formula	space group	case	functional	50% thermal conductivity accumulation frequency [1/cm]	90% thermal conductivity accumulation frequency [1/cm]
hexagonal Ba3Sb2P	P-62m	at 300 K	r²SCAN+rVV10	34	85